First-principles data

| formula | space group | case | method | result |
|---|---|---|---|---|
| LiBa2AgP2 | P-6m2 | (11-20) surface, 6.7 Å film | hybrid DFT (HSE06) | average nearest-neighbor distance ⟨d_NN⟩ 2.627 Å; distance between the top and bottom atomic planes of the slab 6.793 Å; shortest nearest-neighbor distance 2.231 Å |
| Sc4Ru3Fe (100) | I4/mmm | 6.7 Å film | DFT (r2SCAN) | average nearest-neighbor distance ⟨d_NN⟩ 2.689 Å; distance between the top and bottom atomic planes of the slab 4.685 Å; shortest nearest-neighbor distance 2.628 Å |
| Sc3AsS2 (10-10) | P-3m1 | 9.6 Å film | DFT (r2SCAN) | average nearest-neighbor distance ⟨d_NN⟩ 2.540 Å; distance between the top and bottom atomic planes of the slab 8.483 Å; shortest nearest-neighbor distance 2.467 Å |
| VNiGa | P-6m2 | (11-20) surface, 8.1 Å film | DFT (r2SCAN) | average nearest-neighbor distance ⟨d_NN⟩ 2.426 Å; distance between the top and bottom atomic planes of the slab 6.556 Å; shortest nearest-neighbor distance 2.297 Å |
| Sn2SSe3 | R-3m | sheet, 1 layer | HSE06+D3 | average nearest-neighbor distance ⟨d_NN⟩ 2.645 Å; thickness between the outermost atoms 3.163 Å; lattice parameter a 7.538 Å |
| Nb2C | P-3m1 | (11-20) surface, 7.8 Å film | DFT (r2SCAN) | average nearest-neighbor distance ⟨d_NN⟩ 2.118 Å; distance between the top and bottom atomic planes of the slab 6.106 Å; shortest nearest-neighbor distance 2.084 Å |
| RbTlI2 | R-3m | (10-10) surface, 5.8 Å film | DFT (r2SCAN) | average nearest-neighbor distance ⟨d_NN⟩ 3.318 Å; shortest nearest-neighbor distance 3.087 Å |
| CaLa2Te3 | P-3m1 | (10-10) surface, 7.8 Å film | DFT (r2SCAN) | average nearest-neighbor distance ⟨d_NN⟩ 3.080 Å; distance between the top and bottom atomic planes of the slab 6.538 Å; shortest nearest-neighbor distance 3.034 Å |
| Co5Ni2 (001) | C2/m | 10.8 Å film | DFT (r2SCAN) | average nearest-neighbor distance ⟨d_NN⟩ 2.388 Å; distance between the top and bottom atomic planes of the slab 9.793 Å; shortest nearest-neighbor distance 2.303 Å |
| CdSn3Te4 (110) | P4/mmm | 9.3 Å film | DFT (r2SCAN) | average nearest-neighbor distance ⟨d_NN⟩ 3.012 Å; distance between the top and bottom atomic planes of the slab 6.327 Å; shortest nearest-neighbor distance 2.900 Å |
| ordered In0.8Al0.2P0.4As0.6 (010) | Cm | 4.2 Å film | hybrid DFT (HSE06) | average nearest-neighbor distance ⟨d_NN⟩ 2.464 Å; distance between the top and bottom atomic planes of the slab 2.955 Å; shortest nearest-neighbor distance 2.330 Å |
| TiCoNi2Si2 (100) | P2_1/m | 11.4 Å film | DFT (r2SCAN) | average nearest-neighbor distance ⟨d_NN⟩ 2.288 Å; distance between the top and bottom atomic planes of the slab 10.10 Å; shortest nearest-neighbor distance 2.191 Å |
| Y5Ir4Ni (110) | P4/mmm | 9.4 Å film | DFT (r2SCAN) | average nearest-neighbor distance ⟨d_NN⟩ 2.816 Å; distance between the top and bottom atomic planes of the slab 7.413 Å; shortest nearest-neighbor distance 2.662 Å |
| BaAg2Al | - | film, in (11-20) orientation,, about 11 Å thick (on the ordered crystal's own axes), with Li for the outermost Ag | DFT-PBEsol | average nearest-neighbor distance ⟨d_NN⟩ 2.807 Å; thickness between the outermost atoms 9.328 Å; separation between a replacement atom and the closest atom in the rest of the thin film 2.636 Å |
| ZrIrAs (11-20) | P-6m2 | 8.7 Å film | DFT (r2SCAN) | average nearest-neighbor distance ⟨d_NN⟩ 2.571 Å; distance between the top and bottom atomic planes of the slab 6.851 Å; shortest nearest-neighbor distance 2.439 Å |
| CaYPt4Sn2 (11-20) | P-6m2 | 4.5 Å film | DFT (r2SCAN) | average nearest-neighbor distance ⟨d_NN⟩ 2.703 Å; distance between the top and bottom atomic planes of the slab 2.636 Å; shortest nearest-neighbor distance 2.642 Å |